{"formula": "Zr₃Ni₂Ru", "sg": "P4/mmm", "xc": "r²SCAN", "lightness (L*)": 74, "CIELAB a*": 3, "b* (CIELAB color)": 3, "chroma (C*_ab)": 4}
{"formula": "Nb₂Ni₉Al", "sg": "P4/mmm", "xc": "r²SCAN", "minimum Ni–Al interatomic distance [Å]": 2.51, "distance between nearest nickel atoms [Å]": 2.51, "minimum Nb–Ni interatomic distance [Å]": 2.52}